SmBiAl2Mo2O12 (space group Pc) / r2SCAN+U (remark: 4f levels left out) / calculated direct band gap: 2.43 eV
pyrite-type RuS2 (space group Pa-3) / r2SCAN meta-GGA / elastic shear modulus: 132 GPa / elastic modulus (E): 319 GPa
Mg$_2$Ti$_3$O$_8$ (space group P$\bar{1}$) / PBE0 / ε(0): 35.3
SrNi$_2$P$_2$ (space group I4/mmm) / r2SCAN, from the Fermi surface / mean intraband plasma frequency: 4.89 eV
K$_2$MnV$_2$O$_7$ (space group P$\bar{4}$2$_1$m) / HSE06 hybrid DFT / calculated direct band gap: 3.29 eV
KNaLiAs (space group Pmn2$_1$) / r2SCAN meta-GGA / average volume per atom: 26.7 Å³ per atom
K$_6$CaCl$_8$ (space group Fm$\bar{3}$m) / DD-RSH-CAM / calculated minimum direct energy gap less the fundamental gap with the dielectric-dependent range-separated hybrid DD-RSH-CAM: 0.00 eV
Hf$_5$C$_4$Cl$_2$ (space group P$\bar{3}$m1) / r2SCAN, from the optical spectrum / plasma frequency of the conduction electrons: 2.65 eV
FeGaRh2O6 (space group R3), start: r²SCAN / spin-polarised G₀W₀@r2SCAN / r²SCAN-based G₀W₀ offset of the lowest unoccupied d level above the conduction band edge: 0.00 eV
CuAu-type MgIn / r2SCAN+rVV10 / ΔE$_f$: -0.14 eV per atom
Ni$_3$O$_4$ (space group Cmmm), temperature: 300 / Boltzmann equation in r2SCAN+U (remark: without scattering by spins) / average lattice thermal conductivity at 300 K (r2SCAN+U): 23.7 W/mK / κ$_{lat}$ along the lowest-conductivity axis (T = 300 K, BTE, r²SCAN+U): 17.45 W/mK
Cu$_3$Au$_3$Ta$_2$Te$_8$ (space group R3m), temperature: 300 / derived from AMSET without the carriers' screening of phonons (r2SCAN's bands fitted to HSE06's, with spin-orbit coupling), and from the phonons' Boltzmann equation (r2SCAN) / ZT_max (n-type, T = 600 K, κ$_{ph}$ scaled from 300 K): 0.85